Computed values

gaseous SbO2, name: antimony dioxide by ωB97M-V//ωB97X-D3(BJ) -> O 2p share of the extra electron's orbital in the relaxed anion 76 %, Sb 5s share of the extra electron's orbital in the relaxed anion 11 %, Sb 5p share of the extra electron's orbital in the relaxed anion 8 %, share of the extra electron's orbital in the relaxed anion that lies outside the free atoms' occupied shells 5 %, root-mean-square radius of the extra electron's orbital in the relaxed anion 1.9 Å
gaseous SnOF, name: fluorooxotin by ωB97M-V//ωB97X-D3(BJ) -> O 2p share of the extra electron's orbital in the relaxed anion 76 %, Sn 5s share of the extra electron's orbital in the relaxed anion 9 %, Sn 5p share of the extra electron's orbital in the relaxed anion 7 %, share of the extra electron's orbital in the relaxed anion that lies outside the free atoms' occupied shells 4 %, root-mean-square radius of the extra electron's orbital in the relaxed anion 1.6 Å
gaseous PO2Cl, name: chlorodioxophosphorus by ωB97M-V//ωB97X-D3(BJ) -> O 2p share of the extra electron's orbital in the relaxed anion 34 %, P 3s share of the extra electron's orbital in the relaxed anion 23 %, P 3p share of the extra electron's orbital in the relaxed anion 19 %, Cl 3p share of the extra electron's orbital in the relaxed anion 15 %, share of the extra electron's orbital in the relaxed anion that lies outside the free atoms' occupied shells 9 %, root-mean-square radius of the extra electron's orbital in the relaxed anion 1.8 Å
gaseous MnO2Cl, name: chlorodioxomanganese by ωB97M-V//ωB97X-D3(BJ) (remark: a ground state's spin is unsure) -> O 2p share of the extra electron's orbital in the relaxed anion 70 %, Mn 3d share of the extra electron's orbital in the relaxed anion 28 %, root-mean-square radius of the extra electron's orbital in the relaxed anion 1.3 Å